Computed values

Crystal & Symmetry & Case & Theory & Remark & Result \\
\hline
Ba2GaSnAs & P21/m & electrons & r2SCAN+SOC & The undoped crystal's own electrons and holes change the coefficient by 10 μV/K or more up to 10¹⁹ per cm³ at 300 K, up to 10²⁰ at 600 K and up to 10²⁰ at 900 K, and the second set's often at heavier doping and lower temperature too. Those values, of which some even have their sign reversed, hang on the gap, and on giving electrons and holes the same relaxation time. r2SCAN usually makes a gap too narrow. HSE06 gives these bands a gap of 0.22 eV & thermopower S with 1e+19 carriers/cm³ at 600 K 6 μV/K \\
Lu2Hf2O7 & C2/m & hole-type charge carriers & HSE06+SOC & - & thermopower S with 1e+18 carriers/cm³ at 600 K 753 μV/K; thermopower S with 1e+19 carriers/cm³ at 600 K 555 μV/K; thermopower S with 1e+20 carriers/cm³ at 600 K 359 μV/K; thermopower S with 1e+21 carriers/cm³ at 600 K 182 μV/K \\
Hf2CuGe4 & Cmcm & n-type conduction & r2SCAN+SOC & The undoped crystal's own electrons and holes change the coefficient by 10 μV/K or more up to 10²⁰ per cm³ at 300 K, up to 10²¹ at 600 K and up to 10²¹ at 900 K, and the second set's often at heavier doping and lower temperature too. Those values, of which some even have their sign reversed, hang on the overlap, and on giving electrons and holes the same relaxation time & thermopower S with 1e+18 carriers/cm³ at 600 K 9 μV/K; thermopower S with 1e+19 carriers/cm³ at 600 K 9 μV/K; thermopower S with 1e+20 carriers/cm³ at 600 K 9 μV/K \\
Y3AlC3 & Pmma & hole-type charge carriers & r2SCAN+SOC & The undoped crystal's own electrons and holes change the coefficient by 10 μV/K or more up to 10²¹ per cm³ at 300 K, up to 10²¹ at 600 K and up to 10²¹ at 900 K, and the second set's often at heavier doping and lower temperature too. Those values, of which some even have their sign reversed, hang on the overlap, and on giving electrons and holes the same relaxation time. r2SCAN can close a real gap. HSE06 gives these bands no gap & thermopower S with 1e+18 carriers/cm³ at 600 K 0 μV/K; thermopower S with 1e+19 carriers/cm³ at 600 K 0 μV/K \\
3R-CaGe2 & R-3m & hole-type charge carriers & HSE06+SOC & - & thermopower S with 1e+18 carriers/cm³ at 600 K -39 μV/K; thermopower S with 1e+19 carriers/cm³ at 600 K -39 μV/K; thermopower S with 1e+20 carriers/cm³ at 600 K -36 μV/K; thermopower S with 1e+21 carriers/cm³ at 600 K 15 μV/K \\
Ba2CaPd3O6 & Fmmm & electrons & HSE06+SOC & - & thermopower S with 1e+18 carriers/cm³ at 600 K -786 μV/K; thermopower S with 1e+19 carriers/cm³ at 600 K -588 μV/K; thermopower S with 1e+20 carriers/cm³ at 600 K -389 μV/K; thermopower S with 1e+21 carriers/cm³ at 600 K -189 μV/K \\
15R-SiC & R3m & n-type conduction & r2SCAN+SOC & - & thermopower S with 1e+20 carriers/cm³ at 600 K -177 μV/K \\
Ca11Si4O18S & I4/mmm & holes & HSE06+SOC & The holes are so heavy that they may hop rather than move in bands, which the calculation assumes & thermopower S with 1e+18 carriers/cm³ at 600 K 791 μV/K; thermopower S with 1e+19 carriers/cm³ at 600 K 593 μV/K; thermopower S with 1e+20 carriers/cm³ at 600 K 394 μV/K; thermopower S with 1e+21 carriers/cm³ at 600 K 192 μV/K \\
Cu2MgSiSe4 & I-42m & hole-type charge carriers & HSE06+SOC & - & thermopower S with 1e+18 carriers/cm³ at 600 K 649 μV/K; thermopower S with 1e+19 carriers/cm³ at 600 K 452 μV/K; thermopower S with 1e+20 carriers/cm³ at 600 K 266 μV/K; thermopower S with 1e+21 carriers/cm³ at 600 K 130 μV/K \\
TaNiB2 & Pnma & holes & r2SCAN+SOC & The undoped crystal's own electrons and holes change the coefficient by 10 μV/K or more up to 10²¹ per cm³ at 300 K, up to 10²¹ at 600 K and up to 10²¹ at 900 K, and the second set's often at heavier doping and lower temperature too. Those values hang on the overlap, and on giving electrons and holes the same relaxation time. r2SCAN can close a real gap. HSE06 gives these bands no gap & thermopower S with 1e+20 carriers/cm³ at 600 K 3 μV/K \\
K3BP2 & C2/c & n-type conduction & r2SCAN+SOC & - & thermopower S with 1e+21 carriers/cm³ at 600 K -91 μV/K \\
SnSiP3 & Pnma & hole-type charge carriers & HSE06+SOC & - & thermopower S with 1e+21 carriers/cm³ at 600 K -5 μV/K \\
triclinic Mg2V2O7 & - & hole-type charge carriers & HSE06+SOC & The holes are so heavy that they may hop rather than move in bands, which the calculation assumes & thermopower S with 1e+18 carriers/cm³ at 600 K 808 μV/K; thermopower S with 1e+19 carriers/cm³ at 600 K 610 μV/K; thermopower S with 1e+20 carriers/cm³ at 600 K 412 μV/K; thermopower S with 1e+21 carriers/cm³ at 600 K 218 μV/K \\
Ba3SrSn2 & Ibam & hole-type charge carriers & r2SCAN+SOC & The undoped crystal's own electrons and holes change the coefficient by 10 μV/K or more up to 10¹⁸ per cm³ at 300 K, up to 10¹⁹ at 600 K and up to 10²⁰ at 900 K, and the second set's often at heavier doping and lower temperature too. Those values hang on the gap, and on giving electrons and holes the same relaxation time. r2SCAN usually makes a gap too narrow & thermopower S with 1e+18 carriers/cm³ at 600 K 4 μV/K \\
Ba3Cd2Sb4 & C2/m & n-type conduction & r2SCAN+SOC & The undoped crystal's own electrons and holes change the coefficient by 10 μV/K or more up to 10²⁰ per cm³ at 300 K, up to 10²⁰ at 600 K and up to 10²⁰ at 900 K, and the second set's often at heavier doping and lower temperature too. Those values hang on the overlap, and on giving electrons and holes the same relaxation time. r2SCAN can close a real gap. HSE06 gives these bands no gap & thermopower S with 1e+18 carriers/cm³ at 600 K -8 μV/K \\
PbTi4(PO4)6 & R-3 & holes & HSE06+SOC & - & thermopower S with 1e+18 carriers/cm³ at 600 K 726 μV/K; thermopower S with 1e+19 carriers/cm³ at 600 K 528 μV/K; thermopower S with 1e+20 carriers/cm³ at 600 K 332 μV/K \\
BaLaCuSeS2 & Cmcm & hole-type charge carriers & HSE06+SOC & - & thermopower S with 1e+18 carriers/cm³ at 600 K 648 μV/K; thermopower S with 1e+19 carriers/cm³ at 600 K 451 μV/K; thermopower S with 1e+20 carriers/cm³ at 600 K 264 μV/K; thermopower S with 1e+21 carriers/cm³ at 600 K 115 μV/K \\
Cs3CdH5 & I4/mcm & n-type conduction & HSE06+SOC & - & thermopower S with 1e+18 carriers/cm³ at 600 K -656 μV/K; thermopower S with 1e+19 carriers/cm³ at 600 K -458 μV/K; thermopower S with 1e+20 carriers/cm³ at 600 K -263 μV/K; thermopower S with 1e+21 carriers/cm³ at 600 K -97 μV/K \\
8H-ZnS & P63mc & holes & r2SCAN+SOC & - & thermopower S with 1e+21 carriers/cm³ at 600 K 116 μV/K \\
Hf2N2S & Immm & n-type conduction & HSE06+SOC & - & thermopower S with 1e+18 carriers/cm³ at 600 K -650 μV/K; thermopower S with 1e+19 carriers/cm³ at 600 K -452 μV/K; thermopower S with 1e+20 carriers/cm³ at 600 K -263 μV/K; thermopower S with 1e+21 carriers/cm³ at 600 K -121 μV/K \\
Cs2S & Pnma & electrons & HSE06+SOC & - & thermopower S with 1e+18 carriers/cm³ at 600 K -438 μV/K; thermopower S with 1e+19 carriers/cm³ at 600 K -246 μV/K; thermopower S with 1e+20 carriers/cm³ at 600 K -98 μV/K \\
PdO2 & Pnnm & hole-type charge carriers & HSE06+SOC & - & thermopower S with 1e+18 carriers/cm³ at 600 K 788 μV/K; thermopower S with 1e+19 carriers/cm³ at 600 K 590 μV/K; thermopower S with 1e+20 carriers/cm³ at 600 K 396 μV/K; thermopower S with 1e+21 carriers/cm³ at 600 K 230 μV/K \\
Ca2AuN & Cmcm & n-type conduction & r2SCAN+SOC & The undoped crystal's own electrons and holes change the coefficient by 10 μV/K or more up to 10²⁰ per cm³ at 300 K, up to 10²⁰ at 600 K and up to 10²¹ at 900 K, and the second set's often at heavier doping and lower temperature too. Those values, of which some even have their sign reversed, hang on the overlap, and on giving electrons and holes the same relaxation time. r2SCAN can close a real gap. HSE06 gives these bands no gap & thermopower S with 1e+19 carriers/cm³ at 600 K -1 μV/K \\
In2HfS3 & P21/m & hole-type charge carriers & r2SCAN+SOC & The undoped crystal's own electrons and holes change the coefficient by 10 μV/K or more up to 10¹⁹ per cm³ at 300 K, up to 10²⁰ at 600 K and up to 10²⁰ at 900 K, and the second set's often at heavier doping and lower temperature too. Those values, of which some even have their sign reversed, hang on the gap, and on giving electrons and holes the same relaxation time. r2SCAN usually makes a gap too narrow. HSE06 gives these bands a gap of 0.11 eV & thermopower S with 1e+19 carriers/cm³ at 600 K 4 μV/K \\
BiCuO2 & C2/m & hole-type charge carriers & HSE06+SOC & - & thermopower S with 1e+18 carriers/cm³ at 600 K 791 μV/K; thermopower S with 1e+19 carriers/cm³ at 600 K 592 μV/K; thermopower S with 1e+20 carriers/cm³ at 600 K 394 μV/K; thermopower S with 1e+21 carriers/cm³ at 600 K 195 μV/K \\
BaCa2BiAs & P4mm & n-type conduction & HSE06+SOC & - & thermopower S with 1e+18 carriers/cm³ at 600 K -402 μV/K; thermopower S with 1e+19 carriers/cm³ at 600 K -217 μV/K; thermopower S with 1e+20 carriers/cm³ at 600 K -108 μV/K \\
half-Heusler TiRhSb & - & n-type conduction & HSE06+SOC & - & thermopower S with 1e+18 carriers/cm³ at 600 K -802 μV/K; thermopower S with 1e+19 carriers/cm³ at 600 K -604 μV/K; thermopower S with 1e+20 carriers/cm³ at 600 K -407 μV/K; thermopower S with 1e+21 carriers/cm³ at 600 K -218 μV/K \\
CaAlH5 & P21/c & n-type conduction & r2SCAN+SOC & - & thermopower S with 1e+21 carriers/cm³ at 600 K -34 μV/K \\
6R-CaSi2 & R-3m & holes & HSE06+SOC & - & thermopower S with 1e+21 carriers/cm³ at 600 K -19 μV/K \\
Sb3SeS3 & P-1 & hole-type charge carriers & r2SCAN+SOC & The undoped crystal's own electrons and holes change the coefficient by 10 μV/K or more up to 10²¹ per cm³ at 300 K, up to 10²¹ at 600 K and up to 10²¹ at 900 K, and the second set's often at heavier doping and lower temperature too. Those values, of which some even have their sign reversed, hang on the overlap, and on giving electrons and holes the same relaxation time. r2SCAN can close a real gap. HSE06 gives these bands no gap & thermopower S with 1e+21 carriers/cm³ at 600 K -9 μV/K \\
LaAuGe & P63mc & hole-type charge carriers & r2SCAN+SOC & The undoped crystal's own electrons and holes change the coefficient by 10 μV/K or more up to 10²⁰ per cm³ at 300 K, up to 10²⁰ at 600 K and up to 10²¹ at 900 K, and the second set's often at heavier doping and lower temperature too. Those values, of which some even have their sign reversed, hang on the overlap, and on giving electrons and holes the same relaxation time. r2SCAN can close a real gap & thermopower S with 1e+18 carriers/cm³ at 600 K -8 μV/K; thermopower S with 1e+19 carriers/cm³ at 600 K -8 μV/K; thermopower S with 1e+20 carriers/cm³ at 600 K -5 μV/K \\
CaBi2O5 & Cmcm & n-type conduction & HSE06+SOC & - & thermopower S with 1e+18 carriers/cm³ at 600 K -3 μV/K; thermopower S with 1e+19 carriers/cm³ at 600 K -3 μV/K; thermopower S with 1e+20 carriers/cm³ at 600 K -3 μV/K \\